DFT results

According to r2SCAN shifted to the HSE06 gap, RuHfLi₄O₆ (C2) has a refractive index in the long-wavelength limit of 2.10, a high-frequency dielectric constant of 4.41, a real refractive index (589 nm) of 2.29, a birefringence in the long-wavelength limit of 0.171, an optical birefringence at 589 nm of 0.497 and a direct absorption onset at α = 1 μm⁻¹ of 1.96 eV.